Calculated properties

tetragonal Hg₅SeTe₄ (space group #82) by DFT-PBEsol (remark: doubtful) → phonon thermal conductivity along the c-axis at 300 K 1.404 W/m-K [experimental value: HgTe0.8Se0.2 (alloy, zincblende, F-43m): thermal conductivity 0.66 W/(m K) (polycrystal, 293 K, lattice part)]
rhombohedral In₂Al₂AsBi₃ (space group #160) by DFT-r2SCAN (remark: doubtful; metallic, and in good metals electrons carry most of the heat; the lattice part leaves out scattering by electrons, so may be too high) → phonon thermal conductivity along the c-axis at 300 K 3.546 W/m-K
r-BN, at 3 gigapascals by r2SCAN+rVV10 (remark: doubtful) → phonon thermal conductivity along the c-axis at 300 K 23.17 W/m-K [experimental value: BN (hexagonal, P63/mmc) at ambient pressure: thermal conductivity 1.7 W/(m K) (polycrystal, along c, 298 K, pyrolytic BN, textured)]
tetragonal Li₂HgSiSe₄ (space group #121) by DFT-PBEsol (remark: doubtful) → phonon thermal conductivity along the c-axis at 300 K 1.612 W/m-K
trigonal BeZn₃Se₃Te (space group #156) by DFT-r2SCAN (remark: doubtful) → phonon thermal conductivity along the c-axis at 300 K 7.419 W/m-K
BaTa2O6 (space group P4/mmm) by DFT-PBEsol (remark: doubtful: two programs disagree under PBEsol) → phonon thermal conductivity along the c-axis at 300 K 4.902 W/m-K, birefringence (n_e − n_o) -0.035
trigonal Ga₅Al₃P₅As₃ (space group #156) by DFT-r2SCAN (remark: doubtful) → phonon thermal conductivity along the c-axis at 300 K 24.10 W/m-K
Mg2Zn2S3Se (space group R3m) by DFT-r2SCAN (remark: doubtful) → phonon thermal conductivity along the c-axis at 300 K 6.583 W/m-K
rhombohedral Sc₂In₂Y₃N₇ (space group #160) by DFT-r2SCAN (remark: doubtful) → phonon thermal conductivity along the c-axis at 300 K 6.221 W/m-K
rhombohedral Ga₂AlBAs₄ (space group #160) by DFT-PBEsol (remark: doubtful) → phonon thermal conductivity along the c-axis at 300 K 15.52 W/m-K
rhombohedral MgZnS₂ (space group #160) by DFT-r2SCAN (remark: doubtful) → phonon thermal conductivity along the c-axis at 300 K 13.92 W/m-K
MoN2 (space group P-6m2) by DFT-PBEsol (remark: doubtful: two programs disagree under PBEsol) → phonon thermal conductivity along the c-axis at 300 K 175.3 W/m-K
MgHgZn2S4 (space group R3m) by DFT-r2SCAN (remark: doubtful: two programs disagree under PBEsol) → phonon thermal conductivity along the c-axis at 300 K 0.577 W/m-K
trigonal SbSeBr (space group #156) by rev-vdW-DF2 (remark: doubtful) → phonon thermal conductivity along the c-axis at 300 K 0.861 W/m-K
hexagonal LiBaBi (space group #187) by DFT-PBEsol (remark: doubtful) → phonon thermal conductivity along the c-axis at 300 K 2.336 W/m-K
tetragonal Al₃P₂N (space group #115) by DFT-r2SCAN (remark: doubtful) → phonon thermal conductivity along the c-axis at 300 K 21.11 W/m-K
rhombohedral In₅As₂Sb₃ (space group #160) by DFT-PBEsol (remark: doubtful) → phonon thermal conductivity along the c-axis at 300 K 7.481 W/m-K
LaGe2TaO8 (space group I-4) by DFT-PBEsol (remark: doubtful) → phonon thermal conductivity along the c-axis at 300 K 1.847 W/m-K
tetragonal HfZrN₂O (space group #107), at 6 gigapascals by DFT-r2SCAN (remark: doubtful: two programs disagree under PBEsol) → phonon thermal conductivity along the c-axis at 300 K 6.855 W/m-K
CdI2-type SiS₂ by rev-vdW-DF2 (remark: doubtful: two programs disagree under rev-vdW-DF2) → phonon thermal conductivity along the c-axis at 300 K 2.671 W/m-K
trigonal PbSi₄C₅ (space group #156) by DFT-r2SCAN (remark: doubtful) → phonon thermal conductivity along the c-axis at 300 K 34.59 W/m-K
tetragonal Mg₂ZnO₃ (space group #139) by DFT-PBEsol (remark: doubtful) → phonon thermal conductivity along the c-axis at 300 K 13.38 W/m-K
tetragonal GaAl₂N₃ (space group #139), -2.4% biaxial strain parallel to (001) by DFT-PBEsol (remark: doubtful) → phonon thermal conductivity along the c-axis at 300 K 20.97 W/m-K
chalcopyrite CuGaSe₂ (space group #122) by DFT-PBEsol (remark: doubtful: two programs disagree under PBEsol) → phonon thermal conductivity along the c-axis at 300 K 10.12 W/m-K
trigonal CdHgS₂ (space group #156), (4,4) superlattice by DFT-r2SCAN (remark: doubtful) → phonon thermal conductivity along the c-axis at 300 K 0.891 W/m-K
tetragonal Ag₂CdSiS₄ (space group #121) by DFT-PBEsol (remark: doubtful: two programs disagree under PBEsol) → phonon thermal conductivity along the c-axis at 300 K 0.745 W/m-K
trigonal BeTe (space group #164) by r2SCAN+D3(BJ) (remark: doubtful: two programs disagree under rev-vdW-DF2) → phonon thermal conductivity along the c-axis at 300 K 2.090 W/m-K
trigonal Ga₅AlPAs₅ (space group #156) by DFT-PBEsol (remark: doubtful) → phonon thermal conductivity along the c-axis at 300 K 21.27 W/m-K
tetragonal In₂PN (space group #115) by DFT-PBEsol (remark: doubtful: two programs disagree under PBEsol; metallic, and in good metals electrons carry most of the heat; the lattice part leaves out scattering by electrons, so may be too high) → phonon thermal conductivity along the c-axis at 300 K 23.78 W/m-K
tetragonal CuGa₂AsS₂ (space group #119) by DFT-PBEsol (remark: doubtful) → phonon thermal conductivity along the c-axis at 300 K 9.556 W/m-K
tetragonal SnSiO₄ (space group #113) by DFT-PBEsol (remark: doubtful) → phonon thermal conductivity along the c-axis at 300 K 17.76 W/m-K
MgHgZn3S5 (space group R3m) by DFT-r2SCAN (remark: doubtful: two programs disagree under PBEsol) → phonon thermal conductivity along the c-axis at 300 K 0.899 W/m-K